Simulation summary

* CsKIn$_{2}$Cl$_{6}$ (space group R3): PBEsol+D3 electron effective mass 0.42 m_0
* TiZr$_{2}$Si$_{2}$ (space group P4/mbm): DFT (PBEsol) min. optical phonon freq. at Γ (imag. as negative) 126.1 cm^-1, phonon contribution to the basal-plane electrical resistivity at room temperature 44.79 μΩ-cm, 300 K lattice-scattering resistivity along c 42.90 μΩ-cm, electron-phonon mass enhancement parameter λ 0.363, electronic mean free path at room temperature 3.639 nm